Simulation summary

formula; space group; case; theory; remark; result
HfZrO₄ (HZO); P2₁; Ta incorporated on the Zr sublattice, ordered alloy; DD-RSH-CAM; "spin-orbit coupling matters here, and is left out; less sure for a partly filled d or f shell; this method missed its lab check"; "(-/3-) CTL above the VBM 5.94 eV; (-/3-) CTL below the CBM 0.78 eV"
diamond cubic silicon; -; pair made of a substitutional C atom and N at an interstitial site, overall spin moment 0 μB when the defect charge is +1, 1 μB when it is 0; HSE06; -; "(+/0) CTL above the VBM 0.44 eV; (+/0) CTL below the CBM 0.70 eV"
cubic scandia; -; pair made of Al incorporated on the Sc sublattice and N incorporated on the O sublattice, energetically preferred configuration in each charge state; DD-r2SCAN; "its two charges lie on unlike sites or axes; not checked against measurements"; "(2+/0) CTL above the VBM 2.52 eV; rate of change with pressure of E_T − E_V for the (+2/0) level -16 meV/GPa; pressure coefficient of the depth of the (+2/0) charge transition level below the conduction band edge 24 meV/GPa"
Pb₂ZrTiO₆ (PZT 50/50); R3m; Au incorporated on the Zr sublattice; r2SCAN with HSE06 band edges + a polaron self-interaction correction; "spin-orbit coupling matters here, and is left out; less sure for a partly filled d or f shell; the host's gap is unsure"; "(+/2-) CTL above the VBM 1.26 eV; (+/2-) CTL below the CBM 2.62 eV; (2-/3-) CTL above the VBM 1.31 eV; (2-/3-) CTL below the CBM 2.57 eV"
Mg₃CdTe₄; P4̄3m; Co incorporated on the Cd sublattice, ordered alloy; HSE06; "spin-orbit coupling matters here, and is left out; less sure for a partly filled d or f shell; the host's gap may be too narrow; this method missed its lab check"; "(0/-) CTL above the VBM 2.29 eV; (0/-) CTL below the CBM 0.46 eV"
hafnon (hafnium orthosilicate); -; Gd incorporated on the Hf sublattice; DD-RSH-CAM; "a lower state may be missing; a charge may not be stable; the carriers may be the host's own; this method missed its lab check; 4f levels left out"; "(+/0) CTL above the VBM 1.31 eV; (+/0) CTL below the CBM 7.59 eV"
MgZnSe₂; P4̄m2; Si incorporated on the Zn sublattice, ordered alloy; r2SCAN+rVV10 with HSE06 band edges; the host's gap may be too narrow; "(2+/0) CTL above the VBM 1.86 eV; (2+/0) CTL below the CBM 1.08 eV"
rutile TiO2; P42/mnm; Os on Ti's site, net spin 2 μB at charge +2 and 3 μB at charge +1; r²SCAN; "depends on the cell's size; this method missed its lab check"; "(2+/+) CTL above the VBM 0.84 eV; (2+/+) CTL below the CBM 1.38 eV"
wurtzite GaN; P63mc; F on N's site next to Ge on Ga's site, in its lowest form at each charge; r²SCAN; "the pair may not be bound; not checked against measurements"; "(3+/+) CTL above the VBM 0.88 eV; rate of change with pressure of E_T − E_V for the (+3/+1) level -10 meV/GPa; pressure coefficient of the depth of the (+3/+1) charge transition level below the conduction band edge 45 meV/GPa"
BN; F-43m; Se on N's site; HSE06 + a hydrogenic model with r2SCAN's band mass; "the host's gap may be too narrow; this method missed its lab check"; "(+/0) CTL above the VBM 5.68 eV; (+/0) CTL below the CBM 0.11 eV"
monoclinic HfO2; P21/c; Ba on Hf's site next to interstitial H, net spin 1 μB at charge 0 and 0 μB at charge -1, in a metastable form at charge -1; DD-r2SCAN; one charge is never the lowest (negative U); "(0/-) CTL above the VBM 1.84 eV; (0/-) CTL below the CBM 4.74 eV"
α-quartz SiO2; P3221; F on O's site next to a vacancy of O, net spin 1 μB at charge +2 and 0 μB at charge +1, in a metastable form at charge +1; HSE06; "one charge is never the lowest (negative U); the pair isn't bound at some charges"; "(2+/+) CTL above the VBM 2.41 eV; (2+/+) CTL below the CBM 5.42 eV"
rhombohedral bismuth(III) telluride; -; Zr incorporated on the Bi sublattice; HSE06 + a hydrogenic model with r2SCAN's band mass; "spin-orbit coupling matters here, and is left out; less sure for a partly filled d or f shell; this method missed its lab check"; "(+/0) CTL above the VBM 0.86 eV; (+/0) CTL below the CBM 0.00 eV"
In atom inserted into amorphous La₂O₃; -; ensemble mean over amorphous models, lowest-energy site in each; PBEsol on r2SCAN geometries; "not checked against measurements; a learned potential made the glass; this method may prefer other sites"; (3+/+) CTL above the VBM 1.28 eV
Al2SbAs; P-4m2; K on Al's site, an ordered alloy; G₀W₀@r2SCAN + r2SCAN+rVV10 relaxation energies; "spin-orbit coupling matters here, and is left out; not converged with the cell's size; not checked against measurements"; (-/2-) CTL above the VBM 1.05 eV
alpha-aluminum oxide; -; pair made of Ge incorporated on the Al sublattice and an O vacancy, overall spin moment 0 μB when the defect charge is +1, 1 μB when it is 0; r²SCAN; this method missed its lab check; "(+/0) CTL above the VBM 4.87 eV; (+/0) CTL below the CBM 2.28 eV"
alpha-quartz germania; P3₁21; Co incorporated on the Ge sublattice; r2SCAN with HSE06 band edges; "less sure for a partly filled d or f shell; the host's gap may be too narrow; this method missed its lab check"; "(+/0) CTL above the VBM 1.21 eV; (+/0) CTL below the CBM 4.28 eV; (0/-) CTL above the VBM 3.37 eV; (0/-) CTL below the CBM 2.12 eV"
β-Si3N4; P63/m; interstitial Ta, net spin 2 μB at charge +3 and 3 μB at charge +2; r²SCAN; this method missed its lab check; "(3+/2+) CTL above the VBM 0.08 eV; (3+/2+) CTL below the CBM 4.91 eV"
baddeleyite (zirconium dioxide); -; Ta at an interstitial site; G₀W₀@r2SCAN + r2SCAN relaxation energies; "a lower state may be missing; spin-orbit coupling matters here, and is left out; less sure for a partly filled d or f shell; the host's gap may be too narrow; not converged with the cell's size; not checked against measurements"; (0/-) CTL above the VBM 4.74 eV
C; Fd-3m; Mg on C's site next to Si on C's site, in its lowest form at each charge; r²SCAN; one charge would lose its carrier to a band; "(+/0) CTL above the VBM -0.15 eV; rate of change with pressure of E_T − E_V for the (+1/0) level -3 meV/GPa; pressure coefficient of the depth of the (+1/0) charge transition level below the conduction band edge 8 meV/GPa"
Al₄Sb₃As; P4̄3m; Ti at an interstitial site, ordered alloy; HSE06; "a lower state may be missing; spin-orbit coupling matters here, and is left out; less sure for a partly filled d or f shell; this method missed its lab check"; "(2+/+) CTL above the VBM 0.43 eV; (2+/+) CTL below the CBM 0.99 eV"
Al₇BN₈; Cm; Ni at an interstitial site, ordered alloy; G₀W₀@r2SCAN + r2SCAN relaxation energies; "a lower state may be missing; less sure for a partly filled d or f shell; the carriers may be the host's own; a charge may not be stable; the host's gap may be too narrow; not converged with the cell's size; not checked against measurements"; (0/-) CTL above the VBM 5.30 eV
Mo-substitutional La in freestanding ML 2H-MoSe₂; -; -; r2SCAN+rVV10 + spin-orbit coupling; "its spin or shape changed in this method; such values missed their lab check"; "(0/-) CTL above the VBM 0.70 eV; (0/-) CTL below the CBM 0.77 eV; vacuum-referenced (0/-1) charge transition level -4.78 eV; (-/2-) CTL above the VBM 1.47 eV; (-/2-) CTL below the CBM -0.01 eV; vacuum-referenced (-1/-2) charge transition level -4.01 eV"
substitutional F on the Te site in freestanding GaTe monolayer; -; -; r2SCAN+rVV10; such values missed their lab check; "(+/0) CTL above the VBM 0.82 eV; (+/0) CTL below the CBM 1.03 eV; vacuum-referenced (+1/0) charge transition level -4.72 eV; (0/-) CTL above the VBM 1.15 eV; (0/-) CTL below the CBM 0.70 eV; vacuum-referenced (0/-1) charge transition level -4.39 eV"
Al₈SbAs₇; F4̄3m; I incorporated on the As sublattice, ordered alloy, Wyckoff position 4b, coordinated by 4 Al at an average distance of 2.48 Å; r2SCAN with HSE06 band edges; a charge may not be stable; "(2+/+) CTL above the VBM 1.38 eV; (2+/+) CTL below the CBM 0.28 eV; (+/0) CTL above the VBM 1.41 eV; (+/0) CTL below the CBM 0.24 eV"
MgZnO₂; Pmc2₁; Ga incorporated on the Zn sublattice, ordered alloy; HSE06 + a hydrogenic model with r2SCAN's band mass; "the host's gap may be too narrow; this method missed its lab check"; "(+/0) CTL above the VBM 3.78 eV; (+/0) CTL below the CBM 0.08 eV"
Ti atom inserted into amorphous AlN; -; ensemble mean over amorphous models, lowest-energy site in each; PBEsol on r2SCAN geometries; "not checked against measurements; a learned potential made the glass; this method may prefer other sites; an electronic state is unsure"; (+/0) CTL above the VBM 1.84 eV
wurtzite BeO; P63mc; Ca on Be's site; DD-RSH-CAM; "the carriers may be the host's own; the host's gap may be too wide"; "(+/0) CTL above the VBM 1.62 eV; (+/0) CTL below the CBM 10.05 eV; (0/2-) CTL above the VBM 10.38 eV; (0/2-) CTL below the CBM 1.28 eV"
4H-SiC; P63mc; vacancy of C next to a vacancy of Si, in its lowest form at each charge; r²SCAN; "the spin is unsure; its two charges lie on unlike sites or axes; not checked against measurements"; "(0/-) CTL above the VBM 1.61 eV; rate of change with pressure of E_T − E_V for the (0/-1) level 4 meV/GPa; pressure coefficient of the depth of the (0/-1) charge transition level below the conduction band edge -2 meV/GPa"
rutile stannic oxide; -; Re incorporated on the Sn sublattice, overall spin moment 0 μB when the defect charge is +3, 1 μB when it is +2; r²SCAN; "one charge would lose its carrier to a band; this method missed its lab check"; "(3+/2+) CTL above the VBM -0.19 eV; (3+/2+) CTL below the CBM 1.96 eV"
C at the Te position paired with a vacancy of Te across the layer in a free-standing 2H-MoTe₂ monolayer; -; -; HSE06; such values missed their lab check; "(+/0) CTL above the VBM -0.04 eV; (+/0) CTL below the CBM 1.60 eV; vacuum-referenced (+1/0) charge transition level -5.25 eV; (0/-) CTL above the VBM 1.16 eV; (0/-) CTL below the CBM 0.41 eV; vacuum-referenced (0/-1) charge transition level -4.06 eV"
InAl₃As₄; P4̄3m; Nb incorporated on the Al sublattice, ordered alloy; G₀W₀@r2SCAN + r2SCAN relaxation energies; "less sure for a partly filled d or f shell; a charge may not be stable; not converged with the cell's size; not checked against measurements"; (2+/+) CTL above the VBM 0.38 eV